| Compound | Symmetry | Case | Method | Result |
|---|---|---|---|---|
| NbRuCoAl | P4mm | +2% uniaxial strain along [001] | DFT-PBEsol | near-Fermi-level density of states (DOS, window half-width ≈ 0.2 eV) 0.803 states/eV per atom; mean magnitude of the group velocity on the Fermi surface 2.714 10⁵ m/s; strain-induced change in total energy 4.291 meV atom⁻¹; longitudinal stress in uniaxial tension (+) or compression (−) 4.633 GPa |
| hexagonal LaAuIn | P-62m, hexagonal | - | DFT-PBE | near-Fermi-level density of states (DOS, window half-width ≈ 0.2 eV) 0.503 states/eV per atom |
| tetragonal Ti4CN | I-4m2, tetragonal | uniaxially strained by -2% along [100] | DFT-PBE | near-Fermi-level density of states (DOS, window half-width ≈ 0.2 eV) 0.514 states/eV per atom |
| monoclinic titanium trialuminide (TiAl3) | C2/m, monoclinic | - | DFT-PBE | near-Fermi-level density of states (DOS, window half-width ≈ 0.2 eV) 0.541 states/eV per atom |